[HSE06] α-aluminum(III) oxide, N(O)–H(i) center, charge +1, spin 1/2, about C1 symmetry, nucleus: O with 4 Al at 1.87 to 1.99 Å, 2.55 Å from the atom with the most spin: p-projected spin magnetization within the atom's PAW sphere = 0.073 electrons
[HSE06] wurtzite gallium mononitride, Ge(Ga)–Va(Ga) center, charge -1, spin 1/2, about Cs symmetry, nucleus: N with 3 Ga at 1.92 Å, with the most spin: p-projected spin magnetization within the atom's PAW sphere = 0.542 electrons
[HSE06] beta-Ga2O3 [C2/m], Cu on Ga's site, charge +1, spin 3/2, on the Ga site with 6 O at a mean 2.00 Å, about Cs symmetry, nucleus: O with 2 Ga at 1.84 to 1.94 Å and 1 Cu at 1.95 Å, 1.95 Å from the atom with the most spin, mean of 2 alike: p-projected spin magnetization within the atom's PAW sphere = 0.150 electrons
[HSE06] alpha-quartz SiO2 [P3221], C on O's site next to Ga on Si's site, charge -1, spin 1, about C1 symmetry, nucleus: O with 1 Si at 1.57 Å and 1 Ga at 1.82 Å, 2.97 Å from the atom with the most spin: p-projected spin magnetization within the atom's PAW sphere = 0.015 electrons